Computed values

Calculations on Sn$_2$Ni$_3$Sb$_2$ (No. 12) with optB88-vdW yield a density of states within about 0.2 eV of the Fermi level of 0.479 states/eV per atom.

With PET-OMat-S (machine-learned potential), we obtain for HfSiC2 (R3m) (+1% uniaxial strain along [1-100]) a volume of 13.4 Å³ per atom.